Relaxed structures from a DFT study of interstitial H near the interface of HfO2 on Ge(001)

They can include metastable forms and reference structures, such as a clean host or a free molecule. Learned potentials proposed many of the starting structures, and made any amorphous part.

A periodic cell (Ge88H5Hf37O86, charge -1), relaxed in r2SCAN:
216
Lattice="11.3521 0 0 0 11.3521 0 -0.0988 -0.4446 27.7928" pbc="T T T"
Ge 0.335 2.417 0.517
Ge 8.148 5.477 0.527
Ge 5.866 7.886 0.51
Ge 11.099 8.705 0.497
Ge 2.615 0.038 0.62
Ge 5.079 3.179 0.617
Ge 3.281 4.951 0.609
Ge 8.797 11.23 0.694
Ge 9.803 6.973 1.706
Ge 7.067 9.738 1.726
Ge 4.184 1.346 1.938
Ge 1.454 4.071 1.948
Ge 4.18 6.83 1.931
Ge 6.902 4.035 2.015
Ge 1.282 9.867 1.997
Ge 10.075 1.345 2.095
Ge 11.288 5.582 3.174
Ge 5.66 11.197 3.201
Ge 8.478 2.715 3.349
Ge 2.782 8.382 3.253
Ge 8.479 8.386 3.261
Ge 5.635 5.559 3.448
Ge 2.779 2.662 3.458
Ge 0.005 11.23 3.546
Ge 7.066 1.231 4.708
Ge 9.9 4.195 4.709
Ge 1.359 6.955 4.675
Ge 4.226 9.808 4.679
Ge 4.213 4.119 4.819
Ge 7.075 7.019 4.773
Ge 9.857 9.77 4.79
Ge 1.413 1.3 4.922
Ge 5.692 2.698 6.148
Ge 2.791 5.587 6.146
Ge -0.008 8.379 6.141
Ge 11.316 2.79 6.195
Ge 8.523 5.618 6.168
Ge 5.653 8.453 6.153
Ge 2.886 11.223 6.211
Ge 8.471 11.234 6.173
Ge 4.302 1.312 7.619
Ge 9.89 1.329 7.58
Ge 1.409 4.196 7.612
Ge 7.095 4.162 7.562
Ge 4.209 7.026 7.558
Ge 9.944 7.009 7.62
Ge 1.411 9.8 7.576
Ge 7.066 9.849 7.617
Ge 5.669 5.625 8.942
Ge 0 -0.089 8.954
Ge 2.894 2.796 8.981
Ge 8.533 2.795 9.004
Ge 0.038 5.63 9.034
Ge 2.83 8.431 9.029
Ge 8.554 8.487 9.01
Ge 5.7 -0.08 9.06
Ge 1.448 1.331 10.319
Ge 7.132 1.37 10.435
Ge 9.997 4.188 10.428
Ge 4.271 4.258 10.438
Ge 7.09 7.05 10.354
Ge 1.406 7.062 10.504
Ge 4.243 9.855 10.454
Ge 9.97 9.894 10.488
Ge 8.589 5.718 11.732
Ge 2.807 -0.036 11.807
Ge 0.132 2.748 11.773
Ge 5.725 2.824 11.798
Ge 5.714 8.454 11.822
Ge 8.613 0.049 11.884
Ge 2.844 5.667 11.899
Ge 0.055 8.525 11.969
Ge 4.197 1.466 13.148
Ge 7.322 4.146 13.123
Ge 7.115 9.98 13.19
Ge 10.129 1.398 13.329
Ge 1.416 4.21 13.277
Ge 4.272 7.074 13.319
Ge 9.942 7.063 13.326
Ge 1.478 9.971 13.427
Ge 6.033 5.753 14.323
Ge 5.547 -0.018 14.432
Ge 9.228 3.341 14.476
Ge 10.9 5.161 14.473
Ge 8.361 8.468 14.65
Ge 2.718 2.672 14.7
Ge 3.261 8.877 14.693
O 6.953 7.271 14.812
Ge 0.313 0.26 14.915
O 4.328 10.268 15.263
O 1.565 1.478 15.539
H 6.268 0.709 15.572
H -0.044 5.385 15.915
O 6.006 5.238 16.051
O 8.881 2.936 16.244
O 3.525 2.978 16.231
O 2.693 8.614 16.339
O 10.801 -0.145 16.411
O 3.045 5.828 16.418
O 8.255 8.722 16.441
O 8.556 5.919 16.83
Hf 6.615 7.16 16.934
O -0.022 8.211 17.043
O 5.185 8.396 17.004
O 7.962 0.376 17.176
Hf 7.533 4.149 17.283
O 4.362 0.69 17.425
Hf 1.814 7.088 17.45
O 5.788 3.131 17.548
O 2.067 10.839 17.547
Hf 3.937 4.561 17.624
Hf 4.056 9.986 17.564
Hf 2.482 1.506 17.708
Hf 9.62 1.56 17.809
O 0.224 5.834 17.777
Hf 6.274 1.21 18.048
Hf 9.865 7.039 18.072
Hf 0.245 10.011 18.109
O 0.374 1.409 18.241
O 2.065 3.5 18.154
Hf 8.136 9.905 18.226
O 5.544 5.937 18.388
O 6.11 10.394 18.367
O 7.701 7.668 18.63
O 9.749 -0.189 18.802
O 8.029 2.392 18.755
H 0.307 2.073 18.947
O 10.348 3.447 18.865
O 2.696 5.837 18.919
O 1.737 8.498 18.947
O 9.909 8.876 19.031
O 7.826 4.883 19.051
Hf 0.701 4.503 19.261
O 3.929 9.934 19.58
O 2.748 1.251 19.768
O 5.7 1.063 19.939
O 4.183 3.845 19.852
O 10.147 6.193 19.902
Hf 6.703 6.415 19.968
O 0.539 10.546 20.111
O 7.784 10.28 20.215
Hf 8.965 3.885 20.405
O 5.976 8.207 20.545
Hf 5.75 10.295 20.618
O 1.117 3.018 20.74
Hf 3.319 5.504 20.84
Hf 2.401 9.16 20.775
O 10.239 1.397 20.931
Hf 4.306 2.146 20.875
Hf 9.702 10.392 20.922
O 1.185 5.582 20.98
Hf 1.014 0.998 21.192
O 7.85 5.415 21.349
O 3.332 7.425 21.327
O 5.303 5.787 21.496
O 10.387 4.389 21.755
Hf 10.783 6.703 21.815
O 9.472 8.52 21.874
O 8.028 2.97 22.013
O 0.812 8.269 21.986
O 4.201 9.607 22.031
O 2.005 10.761 22.124
O 5.408 0.374 22.326
O 3.021 1.708 22.379
Hf 5.141 7.802 22.416
O 8.38 0.078 22.481
O 2.91 4.42 22.502
O 10.895 10.945 22.531
O 5.215 3.138 22.553
Hf 0.859 4.016 22.567
Hf 6.714 4.495 22.741
Hf 9.494 1.692 22.803
O 6.717 9.244 22.788
O 0.356 1.978 23.111
O 6.726 6.731 23.342
Hf 3.64 -0.127 23.369
O 9.467 6.431 23.36
O 0.6 5.831 23.503
Hf 0.65 9.617 23.512
Hf 8.359 8.194 23.643
Hf 6.767 -0.23 23.82
Hf 3.67 3.259 23.965
O 2.554 9.677 24.232
O 4.565 7.477 24.33
O 9.622 3.408 24.409
O 10.372 8.863 24.506
O 1.635 3.66 24.594
O 7.319 4.633 24.639
O 7.274 1.54 24.733
O 5.005 10.512 24.732
O 9.874 0.958 24.762
O 2.9 1.388 24.835
O 4.755 4.706 24.797
O 8.081 9.912 24.891
Hf 0.864 1.61 25.112
Hf 9.275 5.39 25.055
O 0.499 -0.397 25.208
Hf 6.039 6.285 25.267
Hf 1.345 5.694 25.431
O 8.06 7.03 25.466
Hf 3.629 8.783 25.646
Hf 9.86 10.46 25.64
Hf 8.716 2.284 25.838
O 2.132 7.471 25.755
O 10.913 5.703 26.161
O 10.986 2.342 26.671
O 5.218 7.768 26.665
O 2.507 4.821 26.843
O 8.607 4.096 26.916
O 8.648 0.445 27.006
H 5.447 2.338 26.998
H 0.355 7.901 26.996
O 3.289 9.934 27.241
O 1.472 0.848 27.587
O 6.678 5.995 27.58
O 9.899 9.63 27.613

A periodic cell (Ge88H5Hf37O86, charge +1), relaxed in r2SCAN:
216
Lattice="11.3521 0 0 0 11.3521 0 -0.0988 -0.4446 27.7928" pbc="T T T"
Ge 0.329 2.416 0.477
Ge 8.162 5.492 0.535
Ge 5.878 7.925 0.508
Ge 11.121 8.718 0.473
Ge 2.639 0.034 0.625
Ge 5.107 3.199 0.639
Ge 3.289 4.954 0.631
Ge 8.817 11.232 0.695
Ge 9.824 6.992 1.689
Ge 7.081 9.766 1.72
Ge 4.192 1.36 1.936
Ge 1.442 4.068 1.936
Ge 4.181 6.871 1.909
Ge 6.919 4.067 2.027
Ge 1.297 9.878 1.991
Ge 10.08 1.373 2.08
Ge 11.281 5.581 3.162
Ge 8.48 8.394 3.246
Ge 5.659 11.21 3.194
Ge 8.477 2.727 3.348
Ge 2.774 8.392 3.26
Ge 2.762 2.658 3.443
Ge 5.619 5.583 3.436
Ge 0.004 11.244 3.523
Ge 7.057 1.253 4.691
Ge 9.892 4.209 4.704
Ge 1.343 6.964 4.655
Ge 4.225 9.829 4.672
Ge 4.191 4.128 4.785
Ge 7.066 7.033 4.752
Ge 9.85 9.79 4.759
Ge 1.406 1.305 4.911
Ge 5.655 2.705 6.128
Ge 2.756 5.581 6.12
Ge 5.63 8.447 6.142
Ge 11.304 8.374 6.12
Ge 8.45 11.24 6.148
Ge 11.288 2.782 6.178
Ge 8.481 5.615 6.155
Ge 2.859 11.217 6.212
Ge 7.052 4.16 7.54
Ge 4.182 7.006 7.521
Ge 1.369 9.791 7.547
Ge 4.27 1.329 7.604
Ge 9.86 1.33 7.558
Ge 1.37 4.201 7.575
Ge 9.894 7.013 7.593
Ge 7.044 9.859 7.575
Ge 11.299 -0.116 8.944
Ge 5.597 5.59 8.941
Ge 5.678 -0.076 9.031
Ge 2.813 2.785 8.962
Ge 8.482 2.784 8.982
Ge 11.312 5.605 9.004
Ge 2.766 8.392 8.988
Ge 8.481 8.475 8.989
Ge 1.377 1.327 10.295
Ge 7.019 7.042 10.311
Ge 4.216 9.808 10.347
Ge 7.115 1.362 10.42
Ge 4.186 4.222 10.424
Ge 9.925 4.176 10.409
Ge 1.364 7.004 10.451
Ge 9.916 9.861 10.46
Ge 2.77 -0.072 11.722
Ge 8.485 5.703 11.713
Ge 0.026 2.71 11.787
Ge 5.626 2.762 11.771
Ge 5.593 8.412 11.787
Ge 8.573 0.009 11.895
Ge 2.709 5.588 11.92
Ge -0.035 8.439 11.944
Ge 7.177 4.147 13.027
Ge 4.127 1.381 13.126
Ge 7.013 9.943 13.097
Ge 1.415 9.944 13.242
Ge 1.279 4.138 13.322
Ge 9.874 6.987 13.34
Ge 4.106 7.076 13.273
Ge 10.076 1.364 13.384
Ge 5.841 5.704 14.323
Ge 5.477 -0.106 14.45
Ge 8.983 3.33 14.493
Ge 8.206 8.396 14.518
Ge 10.752 5.075 14.557
Ge 2.687 2.618 14.665
O 6.779 7.251 14.708
Ge 3.079 8.896 14.742
O 4.322 10.119 15.291
Ge 0.026 0.76 15.514
H 6.274 0.574 15.57
O 1.761 1.367 15.637
O 3.835 3.223 15.787
O 8.211 3.119 16.033
O 5.829 5.29 16.044
H 11.196 5.329 15.985
O -0.058 10.476 16.061
O 8.065 8.858 16.239
O 3.001 5.788 16.29
O 2.538 8.577 16.348
O 10.659 1.851 16.67
O 8.472 5.997 16.68
Hf 6.644 7.182 16.859
O -0.035 7.879 17.068
O 5.018 8.159 17.18
Hf 4.03 4.501 17.405
O 8.092 0.539 17.476
O 4.4 0.659 17.463
Hf 7.409 4.243 17.459
Hf 1.834 6.905 17.46
O 5.708 3.103 17.611
Hf 4.136 9.873 17.665
O 2.14 10.729 17.721
O 0.271 5.619 17.905
Hf 2.579 1.288 17.998
O 2.294 3.303 17.974
Hf 0.358 9.682 17.969
Hf 6.309 1.231 18.109
Hf 8.208 9.902 18.12
Hf 9.841 6.772 18.2
O 6.185 10.364 18.211
Hf 9.747 1.597 18.425
O 5.853 5.712 18.365
O 7.698 7.776 18.528
O 10.059 10.928 18.526
O 2.852 5.642 18.845
H 0.664 1.265 18.911
O 8.017 2.713 18.859
O 1.906 8.348 18.92
O 10.514 3.45 19.039
O 8.324 5.271 18.957
O 9.974 8.675 19.036
Hf 0.995 4.248 19.22
O 4.084 9.91 19.661
Hf 6.827 6.499 19.946
O 5.846 0.977 20.003
O 2.905 1.095 19.958
O 4.254 3.709 20.009
O 10.256 6.151 20.101
O 0.625 10.317 20.058
O 7.952 10.289 20.122
Hf 9.152 4.141 20.453
O 6.05 8.22 20.547
O 10.156 1.259 20.652
Hf 9.894 10.077 20.726
O 1.25 2.909 20.789
Hf 3.442 5.412 20.846
Hf 2.477 9.127 20.769
Hf 5.911 10.283 20.751
O 1.328 5.433 20.932
Hf 0.958 0.902 20.999
Hf 4.482 2.065 21.066
O 7.913 5.535 21.339
O 3.403 7.376 21.27
O 5.412 5.788 21.458
O 10.51 4.354 21.919
Hf 10.937 6.64 21.934
O 9.504 8.43 21.869
O 8.138 3.08 21.958
O 0.879 8.269 22.012
O 4.184 9.572 22.094
O 1.979 10.799 22.118
O 5.373 0.359 22.376
Hf 5.151 7.784 22.413
O 10.799 10.937 22.375
O 8.147 0.272 22.536
O 3.155 1.762 22.546
Hf 1.011 3.936 22.565
O 3.055 4.449 22.598
Hf 9.49 1.645 22.68
O 5.351 3.15 22.682
Hf 6.818 4.527 22.721
O 6.726 9.291 22.722
O 0.343 1.917 23.07
Hf 3.598 -0.138 23.412
O 9.54 6.414 23.422
O 6.755 6.754 23.36
O 0.766 5.811 23.498
Hf 0.621 9.683 23.466
Hf 8.377 8.17 23.645
Hf 6.739 -0.198 23.923
Hf 3.762 3.253 24.066
O 4.575 7.471 24.328
O 2.477 9.676 24.276
O 9.555 3.38 24.422
O 10.355 8.9 24.462
O 1.678 3.62 24.6
O 7.309 4.643 24.645
O 9.654 0.913 24.671
O 4.948 10.451 24.758
O 2.903 1.355 24.944
O 8.039 9.87 24.897
O 7.013 1.542 24.964
O 4.742 4.728 24.981
O 0.413 -0.331 25.13
Hf 0.908 1.647 25.069
Hf 9.29 5.361 25.095
Hf 6.046 6.29 25.285
Hf 1.405 5.681 25.441
O 8.089 7.017 25.487
Hf 3.646 8.796 25.638
Hf 9.819 10.483 25.615
Hf 8.614 2.272 25.805
O 2.194 7.431 25.843
O 10.96 5.689 26.146
O 10.986 2.294 26.633
O 5.255 7.804 26.665
O 8.607 4.093 26.942
O 2.48 4.719 26.874
O 8.654 0.434 27.017
H 5.484 2.348 27.03
H 0.393 7.913 26.98
O 3.317 9.918 27.271
O 1.464 0.816 27.622
O 6.691 6.022 27.622
O 9.912 9.634 27.618

A periodic cell (Ge88H5Hf37O86, charge +1), relaxed in HSE06:
216
Lattice="11.3521 0 0 0 11.3521 0 -0.0988 -0.4446 27.7928" pbc="T T T"
Ge 0.399 2.413 0.534
Ge 8.224 5.5 0.548
Ge 5.931 7.912 0.506
Ge 11.162 8.724 0.52
Ge 2.694 0.034 0.632
Ge 3.353 4.981 0.618
Ge 5.162 3.211 0.669
Ge 8.855 11.243 0.714
Ge 9.871 6.991 1.726
Ge 7.127 9.759 1.733
Ge 4.249 1.356 1.949
Ge 1.512 4.088 1.941
Ge 4.251 6.866 1.94
Ge 1.359 9.881 2.017
Ge 10.135 1.361 2.113
Ge 6.987 4.073 2.051
Ge -0.012 5.581 3.185
Ge 5.713 11.204 3.213
Ge 2.834 8.385 3.285
Ge 8.524 8.392 3.272
Ge 8.536 2.723 3.38
Ge 2.827 2.669 3.451
Ge 5.682 5.576 3.466
Ge 0.061 11.236 3.555
Ge 7.112 1.238 4.716
Ge 9.957 4.205 4.732
Ge 1.403 6.956 4.685
Ge 4.283 9.823 4.698
Ge 4.251 4.122 4.814
Ge 7.12 7.032 4.785
Ge 9.905 9.779 4.787
Ge 1.466 1.311 4.922
Ge 5.708 2.686 6.15
Ge 0.006 8.361 6.148
Ge 0 2.775 6.204
Ge 2.816 5.569 6.151
Ge 8.541 5.61 6.179
Ge 5.683 8.439 6.176
Ge 2.909 11.213 6.226
Ge 8.506 11.222 6.178
Ge 4.319 1.309 7.629
Ge 9.919 1.321 7.579
Ge 7.108 4.146 7.553
Ge 1.434 4.183 7.614
Ge 4.228 7.003 7.559
Ge 9.953 7 7.629
Ge 1.424 9.783 7.569
Ge 7.104 9.84 7.616
Ge 5.656 5.569 8.948
Ge -0.004 -0.13 8.959
Ge 5.725 -0.099 9.048
Ge 2.874 2.756 9.005
Ge 8.535 2.771 8.993
Ge 0.016 5.581 9.029
Ge 2.816 8.387 9.016
Ge 8.54 8.45 9.034
Ge 1.415 1.304 10.333
Ge 7.159 1.349 10.425
Ge 9.968 4.162 10.436
Ge 7.068 7 10.351
Ge 4.25 9.824 10.385
Ge 4.263 4.205 10.454
Ge 1.384 7.001 10.475
Ge 9.965 9.863 10.494
Ge 2.824 -0.087 11.742
Ge 0.032 2.673 11.802
Ge 5.739 2.772 11.807
Ge 8.54 5.665 11.763
Ge 5.634 8.377 11.782
Ge 8.601 0.015 11.901
Ge 2.764 5.568 11.894
Ge 0.012 8.426 11.95
Ge 4.234 1.369 13.113
Ge 7.06 9.905 13.088
Ge 7.274 4.126 13.172
Ge 1.335 4.116 13.286
Ge 4.175 7.007 13.274
Ge 1.48 9.896 13.272
Ge 10.063 1.354 13.426
Ge 9.897 7.001 13.362
Ge 5.894 5.702 14.338
Ge 5.495 -0.187 14.435
Ge 10.84 5.09 14.533
Ge 2.678 2.511 14.593
Ge 9.123 3.309 14.6
Ge 8.203 8.382 14.581
Ge 3.142 8.772 14.671
Ge 0.32 0.047 14.815
O 6.753 7.276 14.756
O 1.731 1.12 15.288
O 4.33 10.046 15.251
H 6.274 0.493 15.564
H 11.251 5.339 15.977
O 5.778 5.29 16.057
O 3.346 2.907 16.163
O 10.943 10.645 16.187
O 8.693 3.054 16.345
O 2.507 8.561 16.285
O 8.015 8.836 16.301
O 2.89 5.728 16.364
O 8.358 5.973 16.714
Hf 6.531 7.211 16.905
H 0.288 2.787 17.051
O 11.235 7.983 17.112
O 7.893 0.532 17.25
O 0.108 1.85 17.19
O 4.92 8.187 17.247
O 4.253 0.633 17.349
O 5.646 3.112 17.486
Hf 7.362 4.296 17.474
Hf 1.727 6.968 17.46
Hf 2.383 1.437 17.621
Hf 3.843 4.481 17.553
Hf 3.933 9.9 17.596
O 1.96 10.834 17.605
O 0.149 5.676 17.88
Hf 6.123 1.213 18
Hf 9.496 1.739 17.95
Hf 0.185 9.829 18.029
O 2.027 3.439 18.148
Hf 8.125 9.983 18.146
Hf 9.739 6.917 18.18
O 6.057 10.377 18.268
O 5.831 5.71 18.397
O 9.867 -0.107 18.621
O 7.648 7.749 18.56
O 7.855 2.626 18.861
O 2.747 5.806 18.882
O 1.774 8.482 18.892
O 9.804 8.915 18.926
O 10.332 3.367 19.012
O 8.284 5.18 19.027
Hf 0.701 4.364 19.344
O 3.923 9.969 19.597
O 2.613 1.233 19.686
O 4.129 3.836 19.8
O 5.586 1.04 19.893
Hf 6.801 6.453 19.991
O 10.22 6.47 20.036
O 7.794 10.407 20.116
O 0.469 10.527 20.076
Hf 8.926 3.845 20.503
O 6.036 8.218 20.56
Hf 5.753 10.302 20.597
Hf 4.197 2.143 20.799
O 1.153 2.974 20.819
Hf 3.333 5.502 20.824
Hf 2.403 9.145 20.755
O 10.18 1.369 20.926
Hf 9.71 10.408 20.894
O 1.212 5.551 20.985
Hf 0.967 0.957 21.192
O 3.346 7.427 21.296
O 7.752 5.297 21.355
O 5.306 5.808 21.46
O 10.413 4.393 21.72
Hf 10.866 6.754 21.872
O 9.505 8.593 21.892
O 0.872 8.292 22.017
O 4.215 9.587 22.014
O 8.039 2.942 22.13
O 2.017 10.745 22.096
O 5.454 0.317 22.321
O 3.029 1.665 22.363
Hf 5.154 7.788 22.414
O 8.4 0.027 22.497
O 5.198 3.071 22.452
O 2.916 4.382 22.472
O 10.924 10.986 22.511
Hf 0.867 4.009 22.597
Hf 9.492 1.64 22.845
Hf 6.64 4.444 22.818
O 6.738 9.221 22.823
O 0.352 1.982 23.125
Hf 3.673 -0.158 23.345
O 9.486 6.452 23.348
O 6.753 6.714 23.328
O 0.636 5.82 23.545
Hf 0.678 9.66 23.517
Hf 8.395 8.218 23.645
Hf 6.79 -0.25 23.832
Hf 3.697 3.215 23.898
O 2.581 9.673 24.235
O 4.608 7.475 24.34
O 9.702 3.413 24.455
O 10.407 8.888 24.504
O 1.687 3.655 24.602
O 4.92 4.673 24.563
O 7.348 1.535 24.726
O 7.405 4.635 24.678
O 5.019 10.507 24.735
O 9.913 0.956 24.8
O 2.927 1.38 24.807
O 8.114 9.913 24.919
Hf 9.338 5.4 25.04
Hf 0.895 1.62 25.101
O 0.531 -0.388 25.216
Hf 6.12 6.297 25.245
Hf 1.397 5.697 25.459
O 8.094 7.041 25.456
Hf 3.675 8.787 25.645
Hf 9.89 10.461 25.662
O 2.181 7.47 25.782
Hf 8.761 2.303 25.854
O 10.965 5.712 26.184
O 11.05 2.328 26.701
O 5.275 7.761 26.668
O 2.659 4.832 26.82
O 8.688 0.449 27.037
O 8.671 4.106 26.959
H 0.426 7.915 27.023
H 5.538 2.373 27.05
O 3.357 9.924 27.265
O 1.534 0.837 27.648
O 6.761 6.028 27.63
O 9.955 9.639 27.651

A periodic cell (Ge88H5Hf37O86, charge +1), relaxed in HSE06:
216
Lattice="11.3521 0 0 0 11.3521 0 -0.0988 -0.4446 27.7928" pbc="T T T"
Ge 0.358 2.46 0.498
Ge 5.797 7.981 0.53
Ge 11.078 8.758 0.513
Ge 2.639 0.064 0.624
Ge 3.226 5.05 0.638
Ge 8.079 5.554 0.596
Ge 5.061 3.274 0.667
Ge 8.769 11.26 0.778
Ge 9.787 7.022 1.727
Ge 7.045 9.779 1.764
Ge 4.189 1.389 1.944
Ge 1.439 4.1 1.972
Ge 4.161 6.902 1.971
Ge 1.291 9.912 2.005
Ge 10.093 1.404 2.099
Ge 6.883 4.098 2.084
Ge 11.266 5.608 3.184
Ge 5.649 11.241 3.221
Ge 2.755 8.423 3.298
Ge 8.454 8.415 3.285
Ge 8.481 2.752 3.373
Ge 2.768 2.686 3.461
Ge 5.599 5.612 3.491
Ge 0.004 11.273 3.551
Ge 7.065 1.262 4.713
Ge 9.898 4.231 4.733
Ge 1.336 6.977 4.685
Ge 4.225 9.852 4.699
Ge 4.188 4.139 4.825
Ge 7.064 7.052 4.796
Ge 9.849 9.807 4.781
Ge 1.413 1.331 4.93
Ge 5.667 2.71 6.145
Ge 11.305 8.388 6.141
Ge 11.302 2.803 6.205
Ge 2.756 5.589 6.151
Ge 8.494 5.632 6.182
Ge 5.633 8.466 6.174
Ge 2.864 11.239 6.226
Ge 8.453 11.243 6.179
Ge 7.073 4.16 7.546
Ge 4.188 7.015 7.544
Ge 4.285 1.328 7.619
Ge 9.875 1.339 7.57
Ge 1.389 4.205 7.625
Ge 9.916 7.02 7.623
Ge 1.383 9.803 7.554
Ge 7.058 9.855 7.622
Ge 11.315 -0.109 8.941
Ge 5.627 5.585 8.929
Ge 5.677 -0.082 9.049
Ge 2.847 2.769 8.994
Ge 8.502 2.789 8.986
Ge -0.017 5.616 9.039
Ge 2.781 8.405 8.987
Ge 8.515 8.465 9.03
Ge 1.396 1.304 10.317
Ge 7.06 6.992 10.331
Ge 7.125 1.363 10.407
Ge 4.245 4.215 10.432
Ge 9.95 4.167 10.426
Ge 4.204 9.821 10.375
Ge 1.367 7.052 10.471
Ge 9.956 9.878 10.48
Ge 2.76 -0.114 11.748
Ge 5.632 8.387 11.734
Ge 0.049 2.695 11.781
Ge 5.703 2.77 11.795
Ge 2.763 5.605 11.848
Ge 8.524 5.653 11.755
Ge 8.588 0.028 11.861
Ge 0.008 8.476 11.976
Ge 7.045 9.923 13.033
Ge 4.17 1.352 13.069
Ge 7.266 4.092 13.159
Ge 1.331 4.19 13.246
Ge 4.187 7.027 13.218
Ge 9.897 7.017 13.325
Ge 10.056 1.366 13.371
Ge 1.445 9.937 13.403
Ge 5.899 5.704 14.26
Ge 5.507 -0.153 14.379
Ge 2.675 2.598 14.527
Ge 10.826 5.115 14.512
Ge 8.219 8.409 14.508
Ge 9.161 3.292 14.57
O 6.863 7.203 14.682
Ge 3.182 8.748 14.658
Ge 0.26 0.186 14.932
O 4.395 10.021 15.191
O 1.53 1.431 15.414
H 6.348 0.524 15.462
H 11.289 5.316 15.943
O 3.619 2.819 15.969
O 5.845 5.278 15.972
O 3.034 5.544 16.152
O 8.072 8.798 16.234
O 8.912 2.93 16.309
O 2.675 8.414 16.288
O 10.933 11.077 16.492
O 8.577 5.879 16.674
Hf 6.739 7.116 16.834
O 0.168 7.748 16.909
O 5.149 8.128 17.124
O 8.141 0.381 17.262
O 4.511 0.59 17.253
O 5.909 3.046 17.348
O 2.245 10.746 17.332
Hf 2.632 1.42 17.447
Hf 4.221 4.478 17.35
Hf 1.964 6.713 17.37
Hf 7.651 4.163 17.479
Hf 4.191 9.856 17.504
Hf 0.592 9.584 17.875
Hf 6.372 1.157 17.977
Hf 9.806 1.502 18.046
O 0.384 5.486 17.976
O 2.538 3.408 18.067
Hf 9.989 6.833 18.098
Hf 8.267 9.871 18.184
O 6.164 10.309 18.238
O 6.091 5.599 18.302
O 0.664 1.588 18.379
O 10.034 8.922 18.413
O 7.814 7.699 18.534
O 3.354 5.86 18.672
O 7.992 2.505 18.787
O 1.897 8.21 18.832
O 10.274 3.34 18.871
O 8.471 5.162 19.036
Hf 0.85 3.794 19.052
O 9.697 -0.07 19.227
O 3.144 1.23 19.522
O 3.938 9.838 19.514
O 0.926 10.335 19.75
O 5.888 0.933 19.887
O 4.53 3.71 19.908
Hf 6.929 6.445 19.925
O 10.34 6.772 20.024
O 7.715 10.045 20.165
Hf 9.003 3.844 20.509
O 5.986 8.118 20.516
Hf 5.717 10.196 20.527
Hf 1.56 0.76 20.555
O 1.48 5.006 20.574
Hf 3.489 5.334 20.628
Hf 2.41 8.942 20.698
O 0.838 2.598 20.832
Hf 4.612 2.06 20.944
H 10.785 2.084 20.885
O 9.814 1.879 21.002
Hf 9.368 10.554 21.181
O 3.318 7.226 21.336
O 7.911 5.436 21.357
O 5.415 5.75 21.449
O 10.478 4.561 21.661
Hf 10.715 6.805 21.932
O 1.995 10.645 21.949
O 0.797 8.298 22.009
O 9.426 8.654 22.017
O 4.175 9.507 21.966
O 3.026 1.535 22.084
O 7.972 3.1 22.182
O 10.892 -0.163 22.344
O 5.391 0.315 22.267
O 3.015 4.274 22.399
Hf 5.112 7.716 22.366
O 8.255 0.226 22.521
Hf 0.968 4.006 22.452
O 5.297 3.098 22.667
Hf 6.699 4.592 22.772
O 6.696 9.236 22.822
Hf 9.426 1.896 23.039
Hf 3.563 -0.163 23.232
O 0.725 5.836 23.331
O 0.105 2.281 23.395
O 6.689 6.741 23.385
Hf 0.544 9.803 23.387
O 9.417 6.454 23.483
Hf 8.286 8.22 23.75
Hf 6.651 -0.255 23.876
Hf 3.745 3.327 23.993
O 2.39 9.815 24.239
O 4.54 7.554 24.319
O 9.292 3.395 24.548
O 10.332 9.009 24.497
O 1.759 3.758 24.578
O 2.951 1.441 24.674
O 7.151 4.697 24.737
O 4.883 10.475 24.665
O 9.435 0.95 24.847
O 6.856 1.53 24.926
O 4.62 4.819 24.889
O 7.987 9.93 24.965
O 0.324 -0.166 25.085
Hf 0.964 1.765 25.131
Hf 9.141 5.394 25.172
Hf 5.943 6.355 25.314
Hf 1.356 5.748 25.355
O 7.976 7.072 25.552
Hf 3.561 8.865 25.58
O 2.091 7.531 25.691
Hf 9.787 10.527 25.682
Hf 8.328 2.263 25.936
O 10.9 5.719 26.032
O 11.072 2.41 26.665
O 5.124 7.831 26.697
O 2.4 4.955 26.915
O 8.508 4.142 27.004
H 0.305 7.932 26.999
O 8.51 0.494 27.134
H 5.474 2.426 27.061
O 3.276 9.972 27.229
O 1.509 0.88 27.62
O 6.616 6.082 27.673
O 9.875 9.695 27.665
